r2SCAN+SOC run on TiS₂, atomically thin sheet, cell parameters taken from TiSe₂ finished: ionization energy = 6.4 eV
HSE06@PBE run on GeSb₂SeTe₃, atomically thin sheet, under an in-plane biaxial strain of +4% (remark: doubtful) finished: ionization energy = 5.0 eV
r2SCAN run on Ga₂SeS, atomically thin sheet (remark: doubtful) finished: ionization energy = 6.4 eV
PBEsol run on InGaSe₂, atomically thin sheet (remark: doubtful) finished: ionization energy = 5.8 eV
PBE run on MoO₃, atomically thin sheet, under an in-plane biaxial strain of +1.5% finished: ionization energy = 8.6 eV
PBE+D3 run on In2SeS, sheet (remark: doubtful) finished: ionization energy = 6.3 eV
HSE06 run on WSe₂, atomically thin sheet, under an in-plane biaxial strain of +1% finished: ionization energy = 5.5 eV
PW91 run on Mo₃S₄Se₂, atomically thin sheet (remark: doubtful) finished: ionization energy = 6.0 eV
HSE06@PBE run on GaSbSe₂Te, atomically thin sheet, under an in-plane biaxial strain of +1.5% (remark: doubtful) finished: ionization energy = 5.6 eV
vdW-DF-cx run on PbSn₃O₄, atomically thin sheet (remark: doubtful) finished: ionization energy = 5.0 eV
HSEsol run on BiScSeTe₂, atomically thin sheet, uniaxial Δa/a0 = +2.4%, with a the shortest lattice vector finished: ionization energy = 5.8 eV
HSE06@PBE run on ZrSe2, sheet, +3% uniaxial strain in its plane, at right angles to a shortest lattice vector finished: ionization energy = 5.9 eV
PBEsol run on CdSe, atomically thin sheet finished: ionization energy = 5.0 eV
r2SCAN+SOC run on AlSe, atomically thin sheet, cell parameters taken from GaSe finished: ionization energy = 6.0 eV
LDA run on LiO₄Br, atomically thin sheet, cell parameters taken from LiO₄I finished: ionization energy = 8.3 eV
LDA run on GaSe, atomically thin sheet finished: ionization energy = 5.9 eV
PBE+rVV10L run on BiTeI, atomically thin sheet, under an in-plane biaxial strain of +2% (remark: doubtful) finished: ionization energy = 6.1 eV
PBEsol run on PbTiBr₆, atomically thin sheet finished: ionization energy = 6.7 eV
HSE03 run on Sc₂Se₂Te, atomically thin sheet (remark: doubtful) finished: ionization energy = 5.8 eV
BLYP run on SnS, atomically thin sheet finished: ionization energy = 4.2 eV
PBE run on GeS, atomically thin sheet, under an in-plane biaxial strain of -0.5% finished: ionization energy = 5.0 eV
HSE06@PBE run on In₂S₃, atomically thin sheet finished: ionization energy = 7.4 eV
HSE06@PBE run on SnGeS₂, atomically thin sheet, cell parameters taken from SnGeSe₂ finished: ionization energy = 5.7 eV
HSE06@PBE run on SbInSe₂Te, atomically thin sheet (remark: doubtful) finished: ionization energy = 5.4 eV
PBE run on SnGeS4, sheet, +1% uniaxial strain in its plane, at right angles to a shortest lattice vector finished: ionization energy = 6.6 eV
PBE run on Zn₂PCl, atomically thin sheet (remark: doubtful) finished: ionization energy = 4.1 eV
PBEsol run on HfSnS4, sheet, on the lattice of HfSnSe4 finished: ionization energy = 6.7 eV
r2SCAN run on VOBr, sheet finished: ionization energy = 5.5 eV
HSE06 run on MoTe₂, atomically thin sheet finished: ionization energy = 5.2 eV
HSE06 run on WMoS₄, atomically thin sheet finished: ionization energy = 6.2 eV
PBEsol run on SiV₂MoO₁₀, atomically thin sheet finished: ionization energy = 8.3 eV
HSE06@PBE run on GeGaSbSe₄, atomically thin sheet finished: ionization energy = 5.3 eV